Compound	Symmetry	Method	Formation energy per atom [eV atom⁻¹]
C7H3NO4Pb	P21/c, #14	r2SCAN+rVV10	-0.55
Pb2Rb2S3	C2/c, #15	r2SCAN+rVV10	-0.96
Ge2Li2SrZn2	R-3m, #166	r²SCAN	-0.51
AsCoO6Pt	P-31c, #163	r2SCAN+U	-1.09
Ag2Cl9K3Pb	P-3m1, #164	r2SCAN+rVV10	-1.43
ordered InI0.25Br0.75	Cmmm, #65	r2SCAN+rVV10	-0.61
CrF2MgO8P2V	P1, #1	r2SCAN+U	-2.75
Au2In8Pd3	Cmmm, #65	r²SCAN	-0.41
K2O6PuSc	Fm-3m, #225	r²SCAN	-2.71
Cr2CoPt9	P4/mmm	r²SCAN	-0.27
GeIrMg4	C2/c, #15	r²SCAN	-0.24
DyInZn	P63/mmc, #194	r²SCAN	-0.54
F2Ge2O3	P-1, #2	r²SCAN	-1.98
Sc2GaSi	P21/m	r²SCAN	-0.79
Sn4Sb2TeSe	Fmm2	r2SCAN+rVV10	-0.16
Ti6Os7Al16	Fm-3m	r²SCAN	-0.52